Calculated properties

Q: What does MACE-MPA-0 (machine-learned potential) give for La₅YTa₂O₁₄ [C2/m] (remark: doubtful: the cell and its end members may not have kept one structure)?
A: The excess enthalpy over a mechanical mixture of Cmcm La₃TaO₇ and Cmcm Y₃TaO₇ is 17.75 meV atom⁻¹.

Task: estimate the r²SCAN result for LaY₅Ta₂O₁₄ [C2/m] (remark: doubtful: the cell and its end members may not have kept one structure).
Answer: excess enthalpy over a mechanical mixture of Cmcm La₃TaO₇ and Cmcm Y₃TaO₇ -18.48 meV atom⁻¹